Calculated properties

[DFT-PBEsol] polar Pca2₁ HfO₂ with cation-site fractions of 6.25% Mg and 6.25% Mo, stress-free, one quasi-random Hf28Mg2Mo2O64 cell, single domain, axis 1 the long one and 3 along the polarization as counted from fluorite (remark: not checked against measurements): stiffness matrix element C44 = 82 GPa, stiffness matrix element C55 = 79 GPa, stiffness matrix element C66 = 116 GPa
[r2SCAN+rVV10] polar o-Hf₀.₅Zr₀.₅O₂ with 6.25% of the cations replaced by Tm and 1.56% of the O sites left vacant as compensation, stress-free, one quasi-random Hf15Zr15Tm2O63 cell, single domain, axis 1 the long one and 3 along the polarization as counted from fluorite (remark: not checked against measurements): stiffness matrix element C44 = 87 GPa, stiffness matrix element C55 = 83 GPa, stiffness matrix element C66 = 119 GPa
[DFT-PBEsol] tin-doped ZrO₂ in the polar Pca2_1 phase, Sn on 6.25% of cation sites, (111) film at 0% biaxial strain, one quasi-random Zr30Sn2O64 cell, single domain, axis 1 the long one and 3 along the polarization as counted from fluorite (remark: not checked against measurements): stiffness matrix element C44 = 81 GPa, stiffness matrix element C55 = 78 GPa, stiffness matrix element C66 = 117 GPa
[DFT-r2SCAN] polar o-Hf₀.₇₅Zr₀.₂₅O₂ with 6.25% of the cations replaced by Ba and 3.12% of the O sites left vacant as compensation, stress-free, one quasi-random Hf23Zr7Ba2O62 cell, single domain, axis 1 the long one and 3 along the polarization as counted from fluorite (remark: not checked against measurements): stiffness matrix element C44 = 88 GPa, stiffness matrix element C55 = 76 GPa, stiffness matrix element C66 = 103 GPa
[DFT (LDA)] polar o-HfO₂ with 6.25% of the cations replaced by Ho and 1.56% of the O sites left vacant as compensation, stress-free, one quasi-random Hf30Ho2O63 cell, single domain, axis 1 the long one and 3 along the polarization as counted from fluorite (remark: not checked against measurements): stiffness matrix element C44 = 90 GPa, stiffness matrix element C55 = 89 GPa, stiffness matrix element C66 = 128 GPa
[DFT-PBEsol] polar orthorhombic (Pca21) HfO2 with La on 6.25% of the cation sites and compensating vacancies on 1.56% of the O sites, with the dopants filling adjacent cation planes in turn, normal to the polar phase's b axis, stress-free, Hf30La2O63 cell, single domain, axis 1 the long one and 3 along the polarization as counted from fluorite (remark: not checked against measurements): stiffness matrix element C44 = 86 GPa, stiffness matrix element C55 = 78 GPa, stiffness matrix element C66 = 114 GPa
[DFT-PBEsol] HfO₂:(La,H) in the polar Pca2₁ phase, 6.25% cation-site La and 3.12% anion-site H, stress-free, one quasi-random Hf30La2O62H2 cell, single domain, axis 1 the long one and 3 along the polarization as counted from fluorite (remark: not checked against measurements): stiffness matrix element C44 = 88 GPa, stiffness matrix element C55 = 83 GPa, stiffness matrix element C66 = 119 GPa
[DFT-r2SCAN] polar Pca2₁ ZrO₂ with cation-site fractions of 6.25% Sr and 12.5% Ta, stress-free, one quasi-random Zr26Ta4Sr2O64 cell, single domain, axis 1 the long one and 3 along the polarization as counted from fluorite (remark: not checked against measurements): stiffness matrix element C44 = 75 GPa, stiffness matrix element C55 = 61 GPa, stiffness matrix element C66 = 98 GPa
[DFT (LDA)] polar o-HfO₂ with 6.25% of the cations replaced by Nd and 1.56% of the O sites left vacant as compensation, (001) film at 0% biaxial strain, one quasi-random Hf30Nd2O63 cell, single domain, axis 1 the long one and 3 along the polarization as counted from fluorite (remark: not checked against measurements): stiffness matrix element C44 = 90 GPa, stiffness matrix element C55 = 88 GPa, stiffness matrix element C66 = 124 GPa
[DFT-PBEsol] polar orthorhombic (Pca21) HfO2 with La on 6.25% of the cation sites and W on 3.12% of the cation sites, stress-free, one quasi-random Hf29La2WO64 cell, single domain, axis 1 the long one and 3 along the polarization as counted from fluorite (remark: not checked against measurements): stiffness matrix element C44 = 85 GPa, stiffness matrix element C55 = 80 GPa, stiffness matrix element C66 = 117 GPa
[DFT (LDA)] polar o-Hf₀.₇₅Zr₀.₂₅O₂ with 12.5% of the cations replaced by Sc and 3.12% of the O sites left vacant as compensation, stress-free, one quasi-random Hf21Zr7Sc4O62 cell, single domain, axis 1 the long one and 3 along the polarization as counted from fluorite (remark: not checked against measurements; the polar phase is strongly distorted): stiffness matrix element C44 = 70 GPa, stiffness matrix element C55 = 61 GPa, stiffness matrix element C66 = 95 GPa
[DFT-PBEsol] Hf₀.₅Zr₀.₅O₂:(Al,H) in the polar Pca2₁ phase, 6.25% cation-site Al and 3.12% anion-site H, stress-free, one quasi-random Hf15Zr15Al2O62H2 cell, single domain, axis 1 the long one and 3 along the polarization as counted from fluorite (remark: not checked against measurements): stiffness matrix element C44 = 80 GPa, stiffness matrix element C55 = 72 GPa, stiffness matrix element C66 = 109 GPa
[r2SCAN+rVV10] polar o-ZrO₂ with 6.25% of the cations replaced by Nd and 1.56% of the O sites left vacant as compensation, (001) film at -2% biaxial strain, one quasi-random Zr30Nd2O63 cell, single domain, axis 1 the long one and 3 along the polarization as counted from fluorite (remark: not checked against measurements): stiffness matrix element C44 = 83 GPa, stiffness matrix element C55 = 85 GPa, stiffness matrix element C66 = 125 GPa
[r2SCAN+rVV10] Pca2_1 Hf₀.₅Zr₀.₅O₂:Sr with 3.12% Sr on the cation sublattice and 1.56% compensating plus 1.56% uncompensated V_O on the O sublattice, stress-free, one quasi-random Zr16Hf15SrO62 cell, single domain, axis 1 the long one and 3 along the polarization as counted from fluorite (remark: not checked against measurements): stiffness matrix element C44 = 85 GPa, stiffness matrix element C55 = 81 GPa, stiffness matrix element C66 = 118 GPa
[DFT-PBEsol] ZrO₂:(V,N) in the polar Pca2₁ phase, 6.25% cation-site V and 3.12% anion-site N, stress-free, one quasi-random Zr30V2O62N2 cell, single domain, axis 1 the long one and 3 along the polarization as counted from fluorite (remark: not checked against measurements): stiffness matrix element C44 = 75 GPa, stiffness matrix element C55 = 69 GPa, stiffness matrix element C66 = 107 GPa
[DFT (LDA)] polar orthorhombic (Pca21) Hf0.5Zr0.5O2 with Ba on 3.12% of the cation sites and W on 3.12% of the cation sites, stress-free, one quasi-random Hf15Zr15BaWO64 cell, single domain, axis 1 the long one and 3 along the polarization as counted from fluorite (remark: not checked against measurements): stiffness matrix element C44 = 86 GPa, stiffness matrix element C55 = 88 GPa, stiffness matrix element C66 = 125 GPa
[r2SCAN+rVV10] polar Pca2₁ Hf₀.₅Zr₀.₅O₂ with cation-site fractions of 3.12% Ge and 3.12% Ce, stress-free, one quasi-random Hf15Zr15GeCeO64 cell, single domain, axis 1 the long one and 3 along the polarization as counted from fluorite (remark: not checked against measurements): stiffness matrix element C44 = 88 GPa, stiffness matrix element C55 = 84 GPa, stiffness matrix element C66 = 122 GPa
[DFT-r2SCAN] Pca2₁ Hf₀.₅Zr₀.₅O₂:C (3.12% anion-site substitution, 3.12% of O sites vacant for charge compensation), stress-free, one quasi-random Hf16Zr16C2O60 cell, single domain, axis 1 the long one and 3 along the polarization as counted from fluorite (remark: not checked against measurements): stiffness matrix element C44 = 77 GPa, stiffness matrix element C55 = 74 GPa, stiffness matrix element C66 = 106 GPa
[DFT-HSE06] polar orthorhombic (Pca21) Hf0.75Zr0.25O2 with Y on 12.5% of the cation sites and compensating vacancies on 3.12% of the O sites, stress-free, one quasi-random Hf21Zr7Y4O62 cell, single domain, axis 1 the long one and 3 along the polarization as counted from fluorite (remark: not checked against measurements): stiffness matrix element C44 = 78 GPa, stiffness matrix element C55 = 59 GPa, stiffness matrix element C66 = 100 GPa
[DFT-PBEsol] Hf₀.₅Zr₀.₅O₂:(Sc,Cl) in the polar Pca2₁ phase, 6.25% cation-site Sc and 3.12% anion-site Cl, stress-free, one quasi-random Hf15Zr15Sc2O62Cl2 cell, single domain, axis 1 the long one and 3 along the polarization as counted from fluorite (remark: not checked against measurements): stiffness matrix element C44 = 80 GPa, stiffness matrix element C55 = 82 GPa, stiffness matrix element C66 = 117 GPa